Calculated properties

β-sodium azide by r2SCAN -> theoretical minimum direct band gap 4.92 eV
PaCuPO (P4/nmm) by r2SCAN -> imaginary dielectric function ε2 (interband only) at 3 eV 8.6, imaginary dielectric function ε2 (interband only) at 5 eV 10
CaCoZnGa2 (P4/mmm) by r2SCAN -> mean Bader basin volume V_Bader of Ca 14.9 Å³, mean Bader basin volume V_Bader of Co 15.2 Å³, mean Bader basin volume V_Bader of Zn 20.0 Å³, mean Bader basin volume V_Bader of Ga 22.0 Å³
Sr2MgSnS5 (Cmc2_1) by r2SCAN shifted to the HSE06 gap -> theoretical absorption onset energy minus bandgap 0.20 eV, direct absorption edge (α = 10 μm⁻¹) 3.29 eV, direct-transition absorption coefficient α(589 nm) 1.7 per μm, theoretical maximum power conversion efficiency of a 0.5 μm thick solar cell from direct absorption 23.4 %
RbH2SI (Pmma) by r2SCAN+rVV10 -> electron effective mass 0.45 m_0
CaIn2Ga4 (Cmcm) by r2SCAN -> colour parameter L* 86, CIE 1976 a* coordinate -1, CIE b* 0.00, chroma C* 1
BaSrGeSe4 (P2_1/m) by r2SCAN+rVV10 -> Pugh ratio (K/G) 2.28, longitudinal speed of sound 3.31 km s⁻¹, transverse acoustic velocity 1.74 km s⁻¹, average sound velocity 1.95 km s⁻¹, T_Debye 188 K, glass limit of κ_lat 0.40 W/(m·K)
NiRh3Ge (Cmcm) by r2SCAN -> largest sphere-integrated spin magnetic moment 0.87 μB
CoNi5Ga2 (Pbam) by r2SCAN -> Ga quadrupolar coupling magnitude 1.16 MHz, Ga NQR frequency ν_NQR (highest line) 0.588 MHz
KCaLaCl6 (P-31c) by r2SCAN + SOC -> band gap Eg including spin-orbit coupling (r2SCAN) 5.11 eV
AgPuCl4 (C2/m) by r2SCAN+rVV10 shifted to the HSE06 gap -> direct absorption edge (α = 1 μm⁻¹) 3.71 eV, theoretical absorption onset energy minus bandgap 0.47 eV, direct absorption edge (α = 10 μm⁻¹) 5.64 eV, direct-transition absorption coefficient α(589 nm) 0.00 per μm, theoretical maximum power conversion efficiency of a 0.5 μm thick solar cell from direct absorption 0.7 %
CoInSn3 (C2/m) by r2SCAN -> product of resistivity and electron mean free path along the least favourable axis 21.0 ×10⁻¹⁶ Ω m²
CrSn2 (Fddd) by r2SCAN -> logarithmic derivative of the magnetic moment with respect to volume 0.91, bulk modulus −V(∂P/∂V) 55.5 GPa
EuBi2S4 (Pnma) by r2SCAN -> elastic tensor component C11 98.0 GPa, elastic tensor component C12 37.6 GPa, elastic tensor component C13 38.7 GPa, elastic tensor component C22 95.7 GPa, elastic tensor component C23 41.6 GPa, elastic tensor component C33 89.4 GPa
Co3Rh2Ga8 (Cmmm) by r2SCAN -> Co-3d N(EF) per eV per Co atom 0.74, Rh-4d N(EF) per eV per Rh atom 0.40, Ga-4s N(EF) per eV per Ga atom 0.029, Ga-4p N(EF) per eV per Ga atom 0.21
PdAu5Zn6 (Immm) by r2SCAN -> C_abs/V of a small sphere in water (400–700 nm) 24 μm²/μm³, C_abs/V of a small sphere in water (700–1350 nm) 0.87 μm²/μm³
SrMg14VO16 (Pmmm) by r2SCAN+U shifted to the HSE06 gap -> real part of the refractive index for E ∥ a at 589 nm 1.79, refractive index along the b axis at 589 nm 1.77, nc(589 nm) 1.79
AlSe (R-3m) by r2SCAN+rVV10 -> E above hull 17 meV atom⁻¹, cohesive energy Ec 4.04 eV atom⁻¹, ρ 3.51 g/cm3
YCo4Sn4Ge2 (I-42m) by r2SCAN -> zz component of the Y electric-field-gradient tensor in its principal axis system 9.62 ×10²¹ V/m², EFG asymmetry parameter η at the Y site 0.00, zz component of the Co electric-field-gradient tensor in its principal axis system -3.54 ×10²¹ V/m², EFG asymmetry parameter η at the Co site 0.16, Co quadrupolar coupling magnitude 35.9 MHz, Co NQR frequency ν_NQR (highest line) 7.68 MHz
Ni3GaGe3 (R-3) by r2SCAN -> volume 14 A^3/atom
Na2BeSiS4 (I-4) by HSE06 -> theoretical band gap 4.9 eV
ZrFe6Al6 (Immm) by r2SCAN -> Zr-4d N(EF) per eV per Zr atom 0.62, Fe-3d N(EF) per eV per Fe atom 0.65, Al-3p N(EF) per eV per Al atom 0.15
CsKPdH2 (I4mm) by r2SCAN + SOC -> valence-band spin splitting Δv 0.00 meV, CB spin splitting 16 meV
Na3FeO3 (Cc) by r2SCAN+U -> hole mass along the b-axis 26 m_0, m* of holes at 7° from the c-axis 32 m_0